{"compound": "Be4(NO3)6O(s)", "system": "molecular P3 phase with a 3-formula-unit primitive cell", "method": "rev-vdW-DF2", "mean bond length ⟨d(Be–O)⟩ [Å]": 1.639, "shortest intermolecular d(O···N) [Å]": 2.94, "smallest intermolecular O–O separation [Å]": 2.87, "smallest intermolecular N–N separation [Å]": 3.60, "shortest intermolecular d(O···Be) [Å]": 3.17}